{"compound": "VOs", "space_group": "Pm-3m", "system": "(110) surface", "method": "r2SCAN meta-GGA", "surface energy [J/m²]": 2.88}
{"compound": "Sc₂AlB₆", "space_group": "Pbam", "system": "(021) surface", "method": "r2SCAN meta-GGA", "surface energy [J/m²]": 2.62}
{"compound": "C15 Laves phase BaPt₂", "system": "(311) surface", "method": "r2SCAN meta-GGA", "surface energy [J/m²]": 0.94}
{"compound": "MgCuSb", "space_group": "Pnma", "system": "(013) surface", "method": "r2SCAN meta-GGA", "surface energy [J/m²]": 0.60}
{"compound": "Ti₂CuSb₃", "space_group": "P-4m2", "system": "(001) surface", "method": "r2SCAN+rVV10", "surface energy [J/m²]": 0.90}
{"compound": "Ti2Ni2In", "space_group": "P42/mnm", "system": "(100) surface, no spin", "method": "r2SCAN meta-GGA", "surface energy [J/m²]": 2.11}
{"compound": "Y₃GaS₆", "space_group": "R3", "system": "(0001) surface", "method": "r2SCAN meta-GGA", "surface energy [J/m²]": 0.16}
{"compound": "SmGaSb₂", "space_group": "C222₁", "system": "(111) surface", "method": "r2SCAN meta-GGA", "surface energy [J/m²]": 0.70}
{"compound": "Ta₃C₂", "space_group": "Immm", "system": "(011) surface", "method": "r2SCAN meta-GGA", "surface energy [J/m²]": 2.66}
{"compound": "Sc7P3", "space_group": "P63mc", "system": "(11-22) surface", "method": "r2SCAN+rVV10", "surface energy [J/m²]": 1.57}
{"compound": "LaPd8Cu4", "space_group": "I4/mmm", "system": "(112) surface", "method": "r2SCAN meta-GGA", "surface energy [J/m²]": 1.64}
{"compound": "Mg₃Ag₂", "space_group": "I4/mmm", "system": "(105) surface", "method": "r2SCAN meta-GGA", "surface energy [J/m²]": 0.88}
{"compound": "Tm₄NiIn", "space_group": "F-43m", "system": "(110) surface, non-spin-polarized", "method": "r2SCAN meta-GGA", "surface energy [J/m²]": 1.28}
{"compound": "Ra3Al3N5", "space_group": "C2/c", "system": "(10-1) surface", "method": "r2SCAN meta-GGA", "remark": "may be polar", "surface energy [J/m²]": 0.81}
{"compound": "BaGe7P12", "space_group": "R-3", "system": "(02-21) surface", "method": "r2SCAN+rVV10", "surface energy [J/m²]": 0.88}
{"compound": "MnFe₁₄Al", "space_group": "Cmmm", "system": "(110) surface", "method": "r2SCAN meta-GGA", "surface energy [J/m²]": 2.47}